We ran r2SCAN+rVV10 on atomic O adsorbed on α-cristobalite SiO2(101) with 4.9 OCH3 per nm² (coverage 0.61 per nm², reacted: OH (with H from the surface, on C)) and found that its shortest bond from adsorbate O to surface C is 1.38 Å, its shortest bond from adsorbate O to surface H is 0.98 Å and its d$_{min}$(H···O) of O-H···O hydrogen bonds, adsorbate H to acceptor is 1.80 Å.